formula  case  functional  remark  DOS within ~0.2 eV of EF [states/eV per atom]
V₅Cr₃  film, in (110) orientation,, t ≈ 8 Å, outermost Cr atoms replaced with Ti  DFT-HSE06  doubtful  0.804